Simulation summary

We ran PET-MAD-S 1.6 (machine-learned potential) on Ag3Au3Sn2 (Pmm2) (1 + 1 superlattice) and found that its bulk modulus B0 is 86 GPa. We ran vdW-DF-cx on orthorhombic AuPdTi (Cmme, orthorhombic) (2 + 2 superlattice) (remark: doubtful: it includes the strain energy of another functional's geometry) and found that its E_f is -0.59 eV per atom. We ran GGA-PBEsol on MnRhZn2 (P4/mmm) and found that its cell volume per atom is 13.3 Å3/atom. We ran optB86b-vdW on monoclinic Ba2CoMg4Pt (C2/m, monoclinic) (2 + 2 superlattice) and found that its electronic density of states near the Fermi level (within about 0.4 eV) is 0.783 states/eV per atom, its spin polarization around the Fermi energy is -8.56 % and its largest atomic spin magnetic moment is 0.227 μ_B. We ran GGA-PBEsol on orthorhombic CoLa2RhSr2 (Amm2, orthorhombic) (1 + 1 superlattice) and found that its cell volume per atom is 30.4 Å3/atom. We ran MS1 on tetragonal scandium sesquitelluride (I4_1md, tetragonal) (remark: doubtful) and found that its hole effective mass (harmonic mean over directions) is 1.800 m_e. When NbVSe4 (R3m) (1 + 1 superlattice) is calculated with optB88-vdW (remark: doubtful: it includes the strain energy of another functional's geometry), the E_f is -0.79 eV per atom. When Ni2GaSnAl (P2/c) (2 + 2 superlattice) is calculated with HSE06 hybrid DFT, the electronic density of states near the Fermi level (within about 0.4 eV) is 0.177 states/eV per atom.